[MACE-MPA-0 (machine-learned potential)] AgZnNO4 [I-4, #82]: formation energy per atom = -0.46 eV per atom
[r2SCAN+D3(BJ)-ATM] CsVOBrCl3 [P1] (remark: doubtful: it includes the strain energy of another functional's geometry): formation energy per atom = -1.85 eV per atom
[r2SCAN+D3(BJ)] Zr3MoW2Si3 [Amm2, #38]: formation energy per atom = -0.63 eV per atom
[SevenNet-0 (machine-learned potential)] La2InSbTe6 [Cm, #8] (remark: doubtful: it includes the strain energy of another functional's geometry): formation energy per atom = -0.87 eV per atom
[mBEEF] Mg2ZrLi [P4/mmm, #123]: formation energy per atom = 0.01 eV per atom
[PET-MAD-S 1.6 (machine-learned potential)] SrMg2PAs [P3m1, #156]: formation energy per atom = -1.16 eV per atom
[HSE06] CoCrO3 [R-3, #148]: formation energy per atom = -1.82 eV per atom
[r2SCAN] AlSn3Cu2 [Fmm2, #42]: formation energy per atom = 0.14 eV per atom
[PET-OMat-S (machine-learned potential)] Sc2HfTe4 [Cmmm, #65]: formation energy per atom = -1.05 eV per atom
[r2SCAN] Ag2GeSn [P4/mmm, #123]: formation energy per atom = 0.23 eV per atom
[LDA] Cu2PbCl6 [R3] (remark: doubtful: it includes the strain energy of another functional's geometry): formation energy per atom = -0.77 eV per atom
[N12] SnGe3Se2Te2 [R3m] (remark: doubtful: it includes the strain energy of another functional's geometry): formation energy per atom = -0.16 eV per atom
[PET-MAD-S 1.6 (machine-learned potential)] HfCuGaAl [Pmmm]: formation energy per atom = -0.39 eV per atom
[HSE06] YScCO [P63mc, #186]: formation energy per atom = -1.96 eV per atom
[HSE06] Sc2FePd [P4/mmm]: formation energy per atom = -0.42 eV per atom
[PET-MAD-S 1.6 (machine-learned potential)] Cd3Al3Sb2AsSe3 [Cm]: formation energy per atom = -0.59 eV per atom